Within r2SCAN meta-GGA, NiTa3B3 (Cmcm, #63) is found to have a mean Bader charge (Ta) of 1.26 e, a mean Bader charge (Ni) of -0.49 e and a mean Bader charge (B) of -1.09 e. Within r2SCAN meta-GGA, Ba4MgAg3 (Pmm2) is found to have a mean Bader charge (Ba) of 1.04 e, a mean Bader charge (Mg) of -0.14 e and a mean Bader charge (Ag) of -1.34 e. Within r2SCAN meta-GGA, SnCaBa (Pnma, #62) is found to have a mean Bader charge (Ba) of 1.17 e, a mean Bader charge (Ca) of 1.31 e and a mean Bader charge (Sn) of -2.47 e. CsK2SbI6 (R3) was studied in r2SCAN+rVV10, where its mean Bader charge (Cs) equals 0.83 e, its mean Bader charge (K) equals 0.83 e, its mean Bader charge (Sb) equals 1.10 e and its mean Bader charge (I) equals -0.60 e. In2Zn2Ba (I4/mmm, #139) was studied in r2SCAN meta-GGA, where its mean Bader charge (Ba) equals 1.22 e, its mean Bader charge (Zn) equals -0.38 e and its mean Bader charge (In) equals -0.23 e. Sc5RhIn4 (P4/mmm) was studied in r2SCAN meta-GGA, where its mean Bader charge (Sc) equals 1.34 e, its mean Bader charge (Rh) equals -1.85 e and its mean Bader charge (In) equals -1.22 e. AmAgZnP2 (P3m1) was studied in r2SCAN meta-GGA, where its mean Bader charge (Am) equals 1.44 e, its mean Bader charge (Ag) equals 0.08 e, its mean Bader charge (Zn) equals 0.65 e and its mean Bader charge (P) equals -1.09 e. Within r2SCAN meta-GGA, PdRhBa4 (P2_1/c, #14) is found to have a mean Bader charge (Ba) of 0.90 e, a mean Bader charge (Rh) of -1.94 e and a mean Bader charge (Pd) of -1.68 e. SrYO(BO3) (Pnma) was studied in r2SCAN meta-GGA, where its mean Bader charge (Sr) equals 1.63 e, its mean Bader charge (Y) equals 2.24 e, its mean Bader charge (B) equals 2.40 e and its mean Bader charge (O) equals -1.57 e. Within r2SCAN meta-GGA, NbZrBiO6 (P-31c, #163) is found to have a mean Bader charge (Bi) of 2.10 e, a mean Bader charge (Zr) of 2.65 e, a mean Bader charge (Nb) of 2.85 e and a mean Bader charge (O) of -1.27 e. Ba2Ru2As2N (C2/m) was studied in r2SCAN meta-GGA, where its mean Bader charge (Ba) equals 1.27 e, its mean Bader charge (Ru) equals 0.08 e, its mean Bader charge (As) equals -0.75 e and its mean Bader charge (N) equals -1.19 e. Ag2Se (Cmcm, #63) was studied in r2SCAN meta-GGA, where its mean Bader charge (Ag) equals 0.28 e and its mean Bader charge (Se) equals -0.55 e. Within r2SCAN meta-GGA, Rh3Co2La8 (C2/m, #12) is found to have a mean Bader charge (La) of 1.01 e, a mean Bader charge (Co) of -1.48 e and a mean Bader charge (Rh) of -1.70 e. Within r2SCAN meta-GGA, Zn4AuPd3 (P4/mmm, #123) is found to have a mean Bader charge (Pd) of -0.48 e, a mean Bader charge (Au) of -0.57 e and a mean Bader charge (Zn) of 0.50 e. Au4Pd3Mg2 (C2/m, #12) was studied in r2SCAN meta-GGA, where its mean Bader charge (Mg) equals 1.62 e, its mean Bader charge (Pd) equals -0.40 e and its mean Bader charge (Au) equals -0.51 e. CuCsTe (C2/m, #12) was studied in r2SCAN+rVV10, where its mean Bader charge (Cs) equals 0.75 e, its mean Bader charge (Cu) equals 0.10 e and its mean Bader charge (Te) equals -0.85 e.